Measurements on CoGa2O4 (spinel, Fd-3m) find a refractive index of 1.999 (single crystal, at 600 nm, ellipsometry). According to HSE06, inverse spinel cobalt gallate in Imma (lattice parameters and atomic positions from r2SCAN+D3) (remark: on the structure from r²SCAN+D3, of the electrons alone, at long wavelengths) has a refractive index of 1.97 and a n<sub>max</sub> − n<sub>min</sub> of 0.0225.